DFT results

Q: What does r2SCAN+rVV10 give for ZrO2 in the tetragonal P42/nmc phase with 6.25% germanium substitution on the cation sublattice (clamped to the polar phase's (111) plane at +3% biaxial strain, in its own lowest orientation, one quasi-random Zr30Ge2O64 cell) (remark: the tetragonal cell is distorted, and is tetragonal only on average)?
A: The effective coordination number (ECN) of Ge is 4.0, the mean bond length around Ge is 1.798 Å, the effective coordination number (ECN) of Zr is 6.3, the mean bond length around Zr is 2.141 Å, the effective coordination number (ECN) of O is 3.0 and the mean bond length around O is 2.103 Å.